First-principles data

Crystal	Symmetry	Functional	Remark	Effective mass of electrons [m_e]
Cd4Pb2Se3STe2	C2	optPBE-vdW	-	0.33
Ba2SrSiO5	I4/mcm, no. 140	r2SCAN+D3(BJ)	-	1.12
NH4At	Imm2, no. 44	LDA+SOC	-	0.25
W2Mo2SeS7	P1	HLE17	doubtful	0.74